Calculated properties

We ran r2SCAN meta-GGA on NaSr2LaS4 (P2/m) and found that its formation energy from the elements is -2.3 eV/atom.